r2SCAN meta-GGA run on ZnS in Cm, monoclinic, Cu_Zn defect (site 5 of 5), 1 in 15 (remark: doubtful: the moment doesn't fit the electron count, so bands are partly filled on this k-mesh) finished: total magnetic moment per cell = 0.715 Bohr magnetons, maximum local spin moment = 0.244 Bohr magnetons